Calculated properties

With LAK, we obtain for Mn2GeSiAs4 (I-4) (remark: not the ground state) a magnetic moment of 1.25 μB per atom.
With HSE06+D3(BJ), we obtain for As2OSe2 (#12) a lowest optical phonon at the zone centre (negative if imaginary) of -212.2 cm⁻¹.
With HSE06+BSE, we obtain for PbHfO3 (R3c) a refractive index at 589 nm with excitons of 2.577.
Calculations on Rb3K2AgSb2 (R-3m) with PBEsol yield a theoretical band gap of 0.83 eV.
Calculations on MgNbZnNi intermetallic (#216) with r2SCAN yield a formation energy of -0.05 eV per atom.
Calculations on MgRh2AgB (magnesium rhodium silver boride) (#123) with SevenNet-l3i5 (machine-learned potential) (remark: without LO-TO splitting) yield a highest zone-center phonon of 634 cm⁻¹.
Calculations on NiCu4Al5 (P4/mmm) with PBEsol yield a bulk modulus of 140 GPa.
With HSE03+SOC, we obtain for Ba2Ta2O7 (barium tantalum oxide) (#12) a theoretical band gap of 5.59 eV.